Calculations on elpasolite Rb₂NaInF₆ with r²SCAN, of the electrons alone, at long wavelengths yield a refractive index of 1.450 and a birefringence of 0.000.

Calculations on anti-Ruddlesden-Popper Ca4Sb2O (I4/mmm) with r²SCAN, of the electrons alone, at long wavelengths yield a refractive index of 2.772 and a birefringence of 0.102.

In experiments on B2O3 (amorphous), the refractive index is 1.465 (at 546.1 nm, 293 K). In experiments on B2O3 (hexagonal, P3121), the size of the birefringence is 0.033. With r²SCAN, of the electrons alone, at long wavelengths, we obtain for trigonal B₂O₃ (P3₂, trigonal) a refractive index of 1.709 and a birefringence of 0.002.

With r²SCAN, of the electrons alone, at long wavelengths, we obtain for trigonal LaTiTaO₆ (P321, trigonal) a refractive index of 2.235 and a birefringence of 0.009.

Calculations on tetragonal Na₂ZnCl₄ (I-42m, tetragonal) with r²SCAN, of the electrons alone, at long wavelengths yield a refractive index of 1.584 and a birefringence of 0.014.

With r²SCAN, of the electrons alone, at long wavelengths, we obtain for hexagonal Na₇Zn₃Cl₁₃ (P6₃, hexagonal) a refractive index of 1.547 and a birefringence of 0.020.

With r²SCAN, of the electrons alone, we obtain for cubic FeTiS (F-43m, cubic) a refractive index of 4.355 and a birefringence of 0.000.

Calculations on InPaO4 (R-3m) with r²SCAN, of the electrons alone, at long wavelengths yield a refractive index of 2.332 and a birefringence of 0.030.

Calculations on K2Se3 (Cmc21) with r²SCAN, of the electrons alone yield a refractive index of 2.322 and a birefringence of 0.832.

With r²SCAN, of the electrons alone, at long wavelengths, we obtain for double perovskite Ba2ScNbO6 (Fm-3m) a refractive index of 2.181 and a birefringence of 0.000.

Calculations on CaZrF6 (Cmme) with r²SCAN, of the electrons alone, at long wavelengths yield a refractive index of 1.556 and a birefringence of 0.005.

With LDA, of the electrons alone, at long wavelengths, we obtain for monoclinic YTiNbO₆ (P2₁/c, monoclinic) a refractive index of 2.436 and a birefringence of 0.183.